According to PBEsol, Fe2PdPtTe8 in C2/m has a N(E) within ~0.4 eV of EF of 0.709 states/eV per atom, a spin polarisation in the vicinity of the Fermi level of -31.80 %, a largest single-site spin moment (m_max) of 0.744 μ_B and an excess enthalpy over a mechanical mixture of P2/m FePdTe4 and P2/m FePtTe4 of 0.928 meV/atom.
At the r2SCAN level, a substitutional molybdenum impurity at the niobium site (Mo_Nb) in NbPd3Zn2 in P4/mmm (sublattice concentration 1/4) shows a N(E) within ~0.4 eV of EF of 0.403 states/eV per atom.
At the PBEsol level, C substituting for N (next to 2 Hf, 1 Nb and 3 Zr) in HfZr2NbN4 in P2/m (1 in 16) shows a N(E) within ~0.4 eV of EF of 0.361 states/eV per atom.
According to MS-PBEl, Sr3YIr8 in Cm has a N(E) within ~0.4 eV of EF of 0.889 states/eV per atom.
At the HISS level, Bi substituting for Sn in AgSn2Sb in R-3m (1 in 14) shows a N(E) within ~0.4 eV of EF of 0.356 states/eV per atom.
At the LDA level, a neutral scandium-on-nickel antisite (Sc_Ni) in ScNi2P2 in I4/mmm (calculated in a cell of 25 atoms) shows a N(E) within ~0.4 eV of EF of 0.418 states/eV per atom.
According to SOGGA, Ag3Cu in P4/nmm has a N(E) within ~0.4 eV of EF of 0.292 states/eV per atom.
At the AM05 level, TiNbC in R3m shows a N(E) within ~0.4 eV of EF of 0.749 states/eV per atom.
At the r2SCAN level, Ni substituting for Pd (site 2 of 3) in Pd3Au2Cu3 in Pmmm (1 in 12) shows a N(E) within ~0.4 eV of EF of 0.535 states/eV per atom.
At the WC level, a neutral Ta vacancy in TaNb3VN5 in Amm2 (50-atom cell) shows a N(E) within ~0.4 eV of EF of 0.237 states/eV per atom, a spin polarisation in the vicinity of the Fermi level of 1.93 %, a net μ_spin per cell of 0.678 μ_B and a largest single-site spin moment (m_max) of 0.315 μ_B.
At the AM05 level, a substitutional tin impurity at the gallium site (Sn_Ga) in Hf2Zn2Ga in P4/mbm (sublattice concentration 1/6) shows a N(E) within ~0.4 eV of EF of 0.478 states/eV per atom.
At the r2SCAN+rVV10 level, tau4-FeAl3Si2 in Pbcn shows a N(E) within ~0.4 eV of EF of 0.245 states/eV per atom.
At the WC level, a substitutional hafnium impurity at the titanium site (Hf_Ti) in Ti2Co3Ni in R-3m (sublattice concentration 1/8) (remark: doubtful: the cells may be in different spin or electronic states, so their differences needn't come from the stated change) shows a N(E) within ~0.4 eV of EF of 1.353 states/eV per atom.
At the r2SCAN level, a neutral gold-on-yttrium antisite (Au_Y) in Y2Au3AgGa4 in P-4m2 (calculated in a cell of 30 atoms) shows a N(E) within ~0.4 eV of EF of 0.401 states/eV per atom.
According to r2SCAN+rVV10, a substitutional tin impurity at the zinc site (Sn_Zn) in Ni9ZnSb2 in P4/mmm (sublattice concentration 1/4) has a N(E) within ~0.4 eV of EF of 0.641 states/eV per atom, a spin polarisation in the vicinity of the Fermi level of -11.49 %, a net μ_spin per cell of 1.885 μ_B and a largest single-site spin moment (m_max) of 0.252 μ_B.
At the r2SCAN level, a neutral Sc vacancy (3-fold site) in Sc5Ir3 in P63/mcm (32-atom cell) shows a N(E) within ~0.4 eV of EF of 0.695 states/eV per atom.
According to r2SCAN, CuHg3Co4S8 in R-3m has a N(E) within ~0.4 eV of EF of 0.437 states/eV per atom.
At the PBEsol level, PtNi2Ga in I-4m2 shows a N(E) within ~0.4 eV of EF of 1.180 states/eV per atom.
At the HSE06 level, a substitutional indium impurity at the tin site (In_Sn) (4-fold site) in Ba2Ag4Sn3Bi in P-4m2 (sublattice concentration 1/12) shows a N(E) within ~0.4 eV of EF of 0.395 states/eV per atom.
At the HSE06 level, a substitutional iron impurity at the tin site (Fe_Sn) (next to 6 Te) in ZrSnS2Te2 in P3m1 (sublattice concentration 1/8) shows a N(E) within ~0.4 eV of EF of 0.236 states/eV per atom, a spin polarisation in the vicinity of the Fermi level of 6.39 %, a net μ_spin per cell of 2.596 μ_B and a largest single-site spin moment (m_max) of 3.134 μ_B.
According to HISS, Sc4AsPSb2 in P4/mmm has a N(E) within ~0.4 eV of EF of 0.081 states/eV per atom and an excess enthalpy over a mechanical mixture of P4/mmm Sc2AsSb and P4/mmm Sc2PSb of 2.053 meV/atom.
According to LDA, Ti6N5 in C2/m has a N(E) within ~0.4 eV of EF of 0.410 states/eV per atom.
At the r2SCAN level, a neutral nitrogen monovacancy (V_N) in Zr4InN in P2/m (calculated in a cell of 24 atoms) shows a N(E) within ~0.4 eV of EF of 0.764 states/eV per atom.
At the PBEsol level, a neutral cobalt monovacancy (V_Co) in Sr2RhCoSi2 in P-4m2 (calculated in a cell of 24 atoms) shows a N(E) within ~0.4 eV of EF of 0.630 states/eV per atom.
According to r2SCAN+rVV10, Co3Ru3Ge2Si in P-62m has a N(E) within ~0.4 eV of EF of 0.686 states/eV per atom, a spin polarisation in the vicinity of the Fermi level of -49.46 % and a largest single-site spin moment (m_max) of 1.843 μ_B.
According to r2SCAN, TiTa2Nb3Ge3 in R3 has a N(E) within ~0.4 eV of EF of 0.490 states/eV per atom, an elastic modulus C11 of 164.4 GPa, an elastic modulus C12 of 131.4 GPa, an elastic modulus C13 of 136.8 GPa, an elastic modulus C33 of 248.5 GPa and an elastic modulus C44 of 63.57 GPa.
At the HISS level, Ta3V2CN4 in P-6m2 shows a N(E) within ~0.4 eV of EF of 0.271 states/eV per atom.
According to HSE06, a neutral Ir vacancy in V7Ir in I4/mmm (32-atom cell) has a N(E) within ~0.4 eV of EF of 0.816 states/eV per atom.
At the PBEsol level, a substitutional zinc impurity at the rhodium site (Zn_Rh) in MnRhCoGe in F-43m (sublattice concentration 1/8) shows a N(E) within ~0.4 eV of EF of 0.393 states/eV per atom, a spin polarisation in the vicinity of the Fermi level of 47.49 %, a net μ_spin per cell of 39 μ_B and a largest single-site spin moment (m_max) of 3.316 μ_B.
According to HSE06, a substitutional tin impurity at the copper site (Sn_Cu) in Pt7Cu in Fm-3m (sublattice concentration 1/4) (remark: doubtful) has a N(E) within ~0.4 eV of EF of 0.834 states/eV per atom.
At the r2SCAN+rVV10 level, a neutral copper-on-gallium antisite (Cu_Ga) in Ca3Cu7Ga2 in C2/m (calculated in a cell of 36 atoms) shows a N(E) within ~0.4 eV of EF of 0.448 states/eV per atom.
According to r2SCAN, a neutral tantalum-on-zinc antisite (Ta_Zn) in Ti2TaZn6 in P6/mmm (calculated in a cell of 27 atoms) has a N(E) within ~0.4 eV of EF of 0.639 states/eV per atom.